DFT results

According to rev-vdW-DF2, CH<sub>3</sub>CH(CH<sub>3</sub>)NCCH<sub>2</sub> adsorbed on the Ni/Si termination of NiSi(111) has a minimum adsorbate–surface C–Si distance of 1.90 Å, a minimum adsorbate–surface N–Si distance of 1.82 Å, a longest carbon-carbon bond length in the adsorbate of 1.53 Å and a longest C-N bond length in the adsorbate of 1.49 Å. According to rev-vdW-DF2, HCO* on Si-terminated C54-TiSi<sub>2</sub>(111) (remark: some starts fell apart, so it may be short-lived) has a minimum adsorbate–surface C–Si distance of 1.81 Å, a minimum adsorbate–surface C–Ti distance of 2.27 Å, a minimum adsorbate–surface O–Si distance of 1.81 Å, a minimum adsorbate–surface O–Ti distance of 2.20 Å, a d(C–H) in the adsorbate of 1.09 Å and a d(C–O) in the adsorbate of 1.39 Å. At the rev-vdW-DF2 level, CHCHCCH adsorbate on IrSi(011) with Si termination, indexed with axes b < a < c shows a minimum adsorbate–surface C–Si distance of 1.86 Å, a minimum adsorbate–surface C–Ir distance of 2.08 Å, a longest C-H bond length in the adsorbate of 1.10 Å and a longest carbon-carbon bond length in the adsorbate of 1.46 Å. At the rev-vdW-DF2 level, SiCH2CHCH2 adsorbed on Si-terminated NiSi2(111) shows a minimum adsorbate–surface C–Si distance of 1.97 Å, a shortest Si_ads–Si_surf distance of 2.35 Å, a minimum adsorbate–surface Si–Ni distance of 2.41 Å, a d(C–H) in the adsorbate of 1.10 Å, a longest carbon-carbon bond length in the adsorbate of 1.57 Å and a d(C–Si) in the adsorbate of 1.93 Å.